Calculated properties

Compound & Symmetry & System & Theory & Computed energy band gap [eV] \\
\hline
tetragonal SnRuSr$_{2}$O$_{6}$ & I4/m, #87 & (001) biaxial strain, ε = -0.8% & GGA-PBEsol & 0.00 \\